Task: estimate the r2SCAN+rVV10 result for a neutral zinc vacancy in ZnC in P-3m1, trigonal (36-atom cell).
Answer: N(E) within ~0.4 eV of E<sub>F</sub> 0.157 states/eV per atom

Q: What does r2SCAN give for Sn substituting for Al in Au8Ag3Al2 in Cmmm (1 in 4)?
A: The N(E) within ~0.4 eV of E<sub>F</sub> is 0.308 states/eV per atom.

Task: estimate the PBEsol result for YU<sub>3</sub>Bi<sub>4</sub> in Pm-3m, cubic.
Answer: N(E) within ~0.4 eV of E<sub>F</sub> 2.732 states/eV per atom, electron spin polarization in an energy window around E<sub>F</sub> 87.00 %, largest local magnetic moment (spin contribution) 2.381 μB and alloy formation enthalpy from the Fm-3m parent compounds UBi and YBi 7.505 meV per atom

Q: What does r2SCAN+SOC give for a neutral germanium-on-tin antisite in ordered Sn<sub>0.25</sub>Ge<sub>0.75</sub> in R-3m, rhombohedral (32-atom cell)?
A: The N(E) within ~0.4 eV of E<sub>F</sub> is 0.056 states/eV per atom.

Q: What does HSE06 give for neutral interstitial argon in Sc<sub>3</sub>ZnO in Pm-3m, cubic (40-atom cell)?
A: The N(E) within ~0.4 eV of E<sub>F</sub> is 0.401 states/eV per atom.

Task: estimate the optPBE-vdW result for ordered Hf<sub>0.5</sub>Ti<sub>1.5</sub>Pt<sub>3</sub> in Amm2, orthorhombic.
Answer: N(E) within ~0.4 eV of E<sub>F</sub> 0.688 states/eV per atom

Q: What does PBEsol give for Ca<sub>6</sub>RuO<sub>8</sub> in I4/mmm, tetragonal (remark: doubtful: the average over energy may be far from the value at the Fermi level itself, and can even change the other way)?
A: The N(E) within ~0.4 eV of E<sub>F</sub> is 0.264 states/eV per atom and the electron spin polarization in an energy window around E<sub>F</sub> is -95.81 %.

Q: What does r2SCAN give for a neutral zirconium vacancy in Zr<sub>2</sub>Nb<sub>2</sub>Pd in I4/mmm, tetragonal (25-atom cell)?
A: The N(E) within ~0.4 eV of E<sub>F</sub> is 0.901 states/eV per atom.

Q: What does HSE06 give for face-centered cubic Zr?
A: The N(E) within ~0.4 eV of E<sub>F</sub> is 1.182 states/eV per atom.

Task: estimate the r2SCAN result for a neutral Li interstitial in SrCoSeO6 in P312 (27-atom cell).
Answer: N(E) within ~0.4 eV of E<sub>F</sub> 0.180 states/eV per atom, electron spin polarization in an energy window around E<sub>F</sub> -94.54 %, total spin magnetic moment of the cell 2 μB and largest local magnetic moment (spin contribution) 0.483 μB

Task: estimate the r2SCAN result for iron-site aluminum in FePt<sub>4</sub> in R-3m, rhombohedral (1 in 7).
Answer: N(E) within ~0.4 eV of E<sub>F</sub> 0.941 states/eV per atom, electron spin polarization in an energy window around E<sub>F</sub> -9.03 %, total spin magnetic moment of the cell 23.5 μB and largest local magnetic moment (spin contribution) 3.172 μB

Task: estimate the r2SCAN+D3(BJ) result for RuZnSn<sub>4</sub> in I4/mcm, tetragonal (remark: doubtful).
Answer: N(E) within ~0.4 eV of E<sub>F</sub> 0.258 states/eV per atom